r2SCAN run on AgI2O5F (Pc) finished: formation enthalpy = -0.4 eV atom⁻¹
PBEsol run on La5LuF18 (P1) finished: formation enthalpy = -4.1 eV atom⁻¹